DFT results

DD-PBE0 on r2SCAN geometries run on an extra Zn atom in amorphous SiBCN with 8% H, mean over cells' lowest sites (remark: not checked against measurements; the glass is a bond-switching model; the guest binds to a flaw of the glass in some cells; charge or spin leaves the guest in some cells; a charge between them is left out, as it didn't stay on the guest) finished: (+2/0) thermodynamic transition level above the valence band edge = 1.22 eV